## AgZnGaSe3 in #20
r²SCAN results
magnetic moment: 0.00 μB/atom

## BaHf7AsO16 in P1
r2SCAN0 results
volume: 12.8 Å³/atom